Calculated properties

gallium zinc oxide (amorphous, 5 Ga per 1 Zn), H atom (neighbours Ga at 1.74 Å (which has 4 O), Zn at 1.74 Å (3 O); nearest O at 2.52 and 2.54 Å) at an O vacancy holding one H (charge 0; as H on metal; the missing O was bonded to 2 Ga and 2 Zn; nearest metals Zn at 1.8 Å, Ga at 1.9 Å, Ga at 2.0 Å, Zn at 2.2 Å and Ga at 3.3 Å)
functional: LAK on r2SCAN geometries
remark: a learned potential made the glass; it may ionize in a larger cell; this form is never the stable one in HSE06
N<sub>s</sub>↑ − N<sub>s</sub>↓ in the atom's PAW sphere: 0.026 electrons

added helium atom in amorphous Ta<sub>4</sub>N<sub>5</sub>, mean over cells
functional: r2SCAN on a learned potential's geometries
remark: a learned potential made the glass; too high, as those sites weren't relaxed in DFT
median ΔE<sub>site</sub> of the other sites above the global-minimum site: 1.90 eV

indium gallium oxide (amorphous, 1 In per 5 Ga), Ga atom (bonded to 4 O; 3.07 Å from the defect) at an O vacancy (charge 0; the missing O was bonded to 4 Ga; nearest metals Ga at 1.9 Å, Ga at 1.9 Å, Ga at 2.4 Å, Ga at 2.8 Å and Ga at 3.1 Å)
functional: DFT (r2SCAN)
remark: not checked against measurements; a learned potential made the glass; includes a lasting rearrangement of the glass; with the core hole its sign may differ
initial-state ΔBE(Ga 1s) vs. the Ga mean in the defect-free film: 0.33 eV
change in the atom's initial-state Ga 1s binding energy on introducing the defect: -0.09 eV

Al3Sc in Pm-3m, randomly placed Cl atoms on Al sites, 2.9 per 100 lattice sites, or 4% of the Al sites
functional: r2SCAN on PBEsol geometries
density of states at the Fermi level: 0.33 states/(eV atom)

indium zinc oxide (amorphous, 1 In per 5 Zn), O atom (neighbours Zn at 1.89 Å (which has 4 O), Zn at 1.92 Å (4 O), Zn at 1.95 Å (4 O), Zn at 2.39 Å (5 O)), defect-free, quenched sample 2, 1 eV broadening, energy scale calibrated to ZnO's measured peak
functional: r2SCAN with half a core hole
remark: such values missed their lab check; a learned potential made the glass
oxygen K-edge photoabsorption onset (defined by σ reaching 0.25 Mb): 531.57 eV
O K-edge absorption centroid position in the 528–548 eV window: 538.65 eV
location of the 1st of 2 maxima in the O K-edge absorption cross-section: 534.0 eV
hν at the 2nd of 2 O K-edge absorption maxima: 537.4 eV

isolated Rh adatom at the B-type step (triangular microfacet) on Ir(111)
functional: transition-state theory on RPBE with r2SCAN+rVV10's prefactor
remark: the same calculation in r2SCAN+rVV10 missed its lab check on barriers; the prefactor is assumed, and may be tenfold off
exchange-mediated step-descent rate per path, 25 °C: 0.0043 s⁻¹
exchange-mediated step-descent rate per path, 100 °C: 3.9 s⁻¹
exchange-mediated step-descent rate per path, 250 °C: 8900 s⁻¹
exchange-mediated step-descent rate per path, 400 °C: 650000 s⁻¹

adsorbed Co monomer on compressively strained Al(111) (1.5%, biaxial)
functional: DFT-PBEsol
remark: the same calculation in r2SCAN+rVV10 missed its lab check on metal adatoms; the adatom is metastable, as it's lower once it enters or rearranges the surface; functionals disagree on its spin
energy change on adsorbing an isolated atom on the surface (negative if bound): -4.114 eV

HCHO adsorbate on Ru(0001) precovered with ethylcyclopentadienyl at an areal density of 1.9 nm⁻², 1.59 nm² cell
functional: RPBE//rev-vdW-DF2
remark: the same calculation in rev-vdW-DF2 missed its lab check on clean surfaces; the clean surface's cell may differ in width
shift in adsorption energy vs. the clean surface (positive if weaker): 0.34 eV

Si vacancy near the 4H-SiC/nitrided SiO<sub>2</sub> interface, polar faces, 5.8 Å into the 4H-SiC from interface 1, the Si face, (0001), of 4H-SiC against nitrided SiO2, at a site bonded to 4 C
functional: hybrid DFT (HSE06)
remark: one site in one model
total spin moment in charge state -1: 1 μB
shortest C-C distance across the vacancy in charge state -1: 3.25 Å
max. Hirshfeld spin per atom (C, q = -1): 0.52 μB

the reaction Al(Me-amd)Cl* → AlCl* + Me-amd* on Al/Cu-terminated θ-CuAl2(101), Me-amd: N,N'-dimethylacetamidinate
functional: RPBE//rev-vdW-DF2
remark: this method puts whole depositions too far uphill
ΔE<sub>rxn</sub> (species adsorbed separately): 0.15 eV

a-In<sub>2</sub>O<sub>3</sub>, In atom (bonded to 5 O at 2.06 to 2.30 Å), defect-free, quenched sample 5
functional: LAK on r2SCAN geometries
remark: such values missed their lab check, which had only other elements; a learned potential made the glass
quadrupole coupling constant C_Q of ¹¹⁵In: 201 MHz

hydroxylated α-Al<sub>2</sub>O<sub>3</sub>(0001) surface with 15.3 bridging OH groups per nm², band of the O-H stretch of hydrogen-bonded OH bonded to two Al and Zn (the higher in wavenumber of 2 such; one mode per cell) at the reacting site after the step O-SiMe3* + ZnEt2 → O-ZnEt* + SiMe3Et (earlier: SiMe3(NMe2) binds at O-H and loses NMe2 as HNMe2), 1.4 nm² cell
functional: rev-vdW-DF2
remark: such values missed their lab check in r2SCAN+rVV10; the product may have lower forms
band position (harmonic approximation): 3430 cm-1

zinc-blende GaSb in F-43m, No. 216, antimony antisite on the gallium site, in its lowest form at each charge
functional: DFT (r2SCAN)
remark: not checked against measurements
defect relaxation volume for q = 0: 25.5 Å^3
formation energy sensitivity to equibiaxial tensile strain in the (001) plane for the defect with charge 0, ∂E<sub>form</sub>/∂ε: -98 meV/%
formation energy change per unit tensile strain under [110] uniaxial stress, defect charge 0: -48 meV/%

mono-F-terminated Si(100)-(2×1) (one F bonded to each dimer atom), etch step F(g) → F (on the site's own Ge), with the surface's Si-Si and Ge-F parted, and Si-F formed (the first reaction of F• near the Ge-Si back bond of (*Si)GeF3; once the site has reacted with 2 F2; Ge in place of the reacting Si atom), 1.18 nm² cell
functional: r2SCAN+rVV10
difference in zero-point vibrational energy between the product and the separated reactants: 0.06 eV

cleavage of SiH<sub>2</sub>(NH<sub>2</sub>)-H at its Si-H bond by the OH⁻ anion in water, a cluster model of hydrogen-rich nitride or polysilazane, 3 further explicit waters, etchant at 1 mol/L, an alternative to the lowest path found, associative path
functional: LC-ωPBE-D3(BJ)/SMD//B3LYP-D4
remark: this method missed its lab check
activation free energy at 25 °C (largest rise from the reactants or any earlier minimum): 67.4 kJ mol⁻¹

hydroxylated monoclinic HfO2(-111), with 2.3 terminal OH and 2.3 bridging OH per nm², band of the antisymmetric Mo-O stretch of O bonded to Hf and Mo (the higher in wavenumber of 2 such; 2 modes per cell) at the reacting site after the step O-H* + O-MoO2Cl* → (O)2MoO2* + HCl (earlier: MoO2Cl2 binds at O-H and loses Cl as HCl), 1.3 nm² cell
functional: DFT-PBEsol
remark: such values missed their lab check in r2SCAN+rVV10; other bonds also changed, which the equation doesn't show; the product may have lower forms
intensity-weighted mean harmonic frequency: 775 cm-1

RhH(PF<sub>3</sub>)<sub>4</sub>/AlH<sub>3</sub>(N(CH<sub>3</sub>)<sub>3</sub>) thermal ALD process for RhAl on Al/Rh-terminated RhAl(110), doses: 10 Pa for 2 s then 100 Pa for 10 s, with 5 s purges
functional: a mean-field microkinetic model on RPBE//rev-vdW-DF2 (worse than guessing on published processes)
remark: this model missed its lab check; growth from the precursor alone may be false; saturation is unsure, as dense layers rebuild the surface; the cycles deposit an excess of the co-reactant's metal; the co-reactant alone keeps depositing its own metal
net Al atom uptake per ALD cycle at 100 °C: 26 atoms/nm²
net Rh atom uptake per ALD cycle at 100 °C: 0.00 atoms/nm²

pristine W(110), band of the antisymmetric W-C stretch of C bonded to O and three W (one mode per cell) at the reacting site after the step Ru(dmbd)(CO)3 → Ru(dmbd)(CO)2* + CO* (dmbd = 2,3-dimethylbutadiene), 1.1 nm² cell
functional: DFT-PBEsol
remark: not checked against measurements; the product may have lower forms
IR intensity per cell with the field normal to the surface: 0.2 km/mol

indium gallium oxide (amorphous, 3 In per 1 Ga), In atom (bonded to 5 O; 4.00 Å from the defect) at an O vacancy holding two H (charge +2; as one H on metal and a hydroxyl; the missing O was bonded to 3 In and 1 Ga; nearest metals In at 2.1 Å, Ga at 2.2 Å, In at 2.2 Å, In at 2.5 Å and In at 3.4 Å)
functional: HSE06 on r2SCAN geometries
remark: such values missed their lab check, which had only other elements; a learned potential made the glass
quadrupole coupling constant C_Q of ¹¹⁵In: 309 MHz

rutile TiO2 in P42/mnm, Al on Ti's site next to F on O's site, charge +1, spin 1/2, about C1 symmetry, nucleus: Al with 5 O at 1.85 to 1.94 Å and 1 F at 1.92 Å, part of the defect, 1.94 Å from the atom with the most spin
functional: r2SCAN on HSE06 geometries
spin density integrated over the atom's Voronoi cell: -0.007 electrons

water-induced Si–F bond scission in the Si(SiH<sub>3</sub>)<sub>3</sub>–F cluster model of post-halogen-etch Si in aqueous media, 2 further explicit waters, in pure water, associative path
functional: DLPNO-CCSD(T)/CBS//B3LYP-D4 plus ωB97M-V/SMD solvation
remark: this method missed its lab check; in ωB97M-V/SMD it lies below a neighboring minimum, so is no barrier from that side
relative Gibbs energy of TS2 (hydrogen transfer, 25 °C, separated reactants as zero): 89.2 kJ mol⁻¹

CHC(a) → CH(a) + C(a), Ti<sub>5</sub>Si<sub>3</sub>(0001), Si/Ti termination
functional: r2SCAN+rVV10//rev-vdW-DF2
remark: not checked against measurements; run without spin, with rev-vdW-DF2's change with spin added; the program warned about an electronic state; an adsorbed atom has sunk below the surface
ΔE<sub>rxn</sub> (species adsorbed separately): -2.07 eV

non-crystalline In–Ga–Zn oxide with [In]:[Ga]:[Zn] = 1:2:1, Zn atom (bonded to 4 O at 1.89 to 2.00 Å), defect-free, quenched sample 7
functional: LAK on r2SCAN geometries
remark: such values missed their lab check; a learned potential made the glass
C_Q(⁶⁷Zn): 39.1 MHz

diamond-cubic Ge, substitutional silver dopant, at the measured lattice, charge +1, atom: Ge with 1 Ag at 2.43 Å and 3 Ge at 2.44 Å, 2.4 Å from the defect
functional: HSE06 ΔSCF on r2SCAN geometries
remark: such values missed their lab check; the ground state's spin is unsure; one k-point can split like atoms by about 0.3 eV; less sure, as charge may have moved towards the hole
change in germanium 2p binding energy from its perfect-crystal value: -0.61 eV

(101)-oriented alpha-cristobalite SiO<sub>2</sub> with 4.9 Q3 Si-OH surface sites per nm², band of the antisymmetric Si-Cl stretch of Cl bonded to Si (2 modes per cell) at the reacting site after the step O-H* + Si(nPr)Cl3 → O-SiCl3* + C3H8, 1.6 nm² cell
functional: rev-vdW-DF2
remark: not checked against measurements; the product may have lower forms
IR intensity per cell with the field normal to the surface: 0.8 km/mol

metathesis reaction SiF<sub>2</sub>(CH<sub>2</sub>CH<sub>3</sub>)<sub>2</sub> + Zn(C<sub>2</sub>H<sub>5</sub>)<sub>2</sub> → SiF(CH<sub>2</sub>CH<sub>3</sub>)<sub>3</sub> + Zn(C<sub>2</sub>H<sub>5</sub>)F in the gas phase
functional: transition-state theory with Eckart tunneling on ωB97M-V//ωB97X-D3(BJ)
remark: not checked against measurements
log10 of the high-pressure-limit rate constant (cm³ molecule⁻¹ s⁻¹) at 100 °C: -31.7
log10 of the high-pressure-limit rate constant (cm³ molecule⁻¹ s⁻¹) at 200 °C: -28.5
log10 of the high-pressure-limit rate constant (cm³ molecule⁻¹ s⁻¹) at 300 °C: -26.4
log10 of the high-pressure-limit rate constant (cm³ molecule⁻¹ s⁻¹) at 400 °C: -24.9

gaseous Sn(OEt)4, name: tetraethoxotin
functional: ωB97X-D3(BJ)
Sn–O distance (center to ligand): 1.942 Å
O-Sn-O bond angle (min.): 106 °
maximum O-Sn-O angle: 117 °

monoclinic (P21/c) ZrO2 with Mg on 3.12% of the cation sites, compensating vacancies on 1.56% of the O sites and uncompensated vacancies on 1.56% of the O sites, stress-free, one quasi-random Zr31MgO62 cell
functional: r2SCAN+rVV10
remark: not checked against measurements
one third of the trace of the static dielectric tensor at fixed strain: 19.3
average high-frequency dielectric constant ε<sub>∞</sub>: 4.97
lowest principal static dielectric constant at constant strain: 16.1
median principal value of the static relative permittivity tensor, constant strain: 20.2
greatest principal value of the static relative permittivity tensor at zero strain change: 21.5

reaction of the HF<sub>2</sub>⁻ anion with Zr(OH)<sub>3</sub>–OZr(OH)<sub>3</sub> (model compound for ZrO<sub>2</sub>) that cleaves the Zr–O linkage in water, 4 further explicit waters, etchant at 1 mol/L, a path on which the metal first binds the new group
functional: LC-ωPBE-D3(BJ)/SMD//B3LYP-D4
remark: this method missed its lab check; the change with temperature is unreliable; the metal has fewer neighbors than in many solids, so may react far more easily than its film; the metal may hold too few waters; ωB97M-V's barriers on metals are below measured ones; forms with a further bridge, which can be much lower, were left out
log10(k<sub>Eyring</sub>/s⁻¹) per bond at 80 °C with 1 mol/L etchant: 4.1

pristine Cu(100), one impact of a neutral 25 eV Ar atom, incident along the normal, on a line that passes 0.95 Å from Cu at the top and 1.75 Å from Cu at the top, slab at 0 K, at the moment of the greatest force on the projectile
functional: PBEsol on r2SCAN geometries
remark: not checked against measurements; one trajectory, not a mean
potential energy U, with U = 0 for the slab at rest and the projectile infinitely far away: 11.31 eV

SiHI<sub>2</sub> on Si-terminated MnP-type RhSi(011) (cell axes b < a < c) pre-covered with 12.6 Si/nm², 1.58 nm² cell
functional: optB88-vdW//rev-vdW-DF2
remark: the same calculation in rev-vdW-DF2 missed its lab check on clean surfaces; an adsorbed state may be short-lived; the search may have missed a lower arrangement of the layer
shift in adsorption energy vs. the clean surface (positive if weaker): 0.64 eV

Mo in Im-3m, No. 229, ordered alloy with Li substituting for 1 of 16 Mo atoms, neutral Mo15Li cell of symmetry Pm-3m, in tension along [100], other stresses relaxed
functional: DFT (r2SCAN)
true stress σ at a tensile strain of 13.9%: 27.2 GPa
true stress σ at a tensile strain of 15%: 27.0 GPa
true stress σ at a tensile strain of 16.2%: 26.2 GPa
true stress σ at a tensile strain of 17.5%: 24.7 GPa